First-principles data

Q: What does PBEsol+SOC give for a neutral B-on-Al antisite in NdAl3B4O12 (R32) (40-atom cell) (remark: doubtful)?
A: The computed largest energy gap near the Fermi level is 0.967 eV and the computed energy gap between occupied and unoccupied states is 0.327 eV.

Task: estimate the DFT (r2SCAN) result for tetragonal copper titanium antimonide CuTi$_2$Sb$_3$ (P-4m2, no. 115).
Answer: mean density of states in a window of roughly ±0.4 eV centred on E$_F$ 0.669 states/eV per atom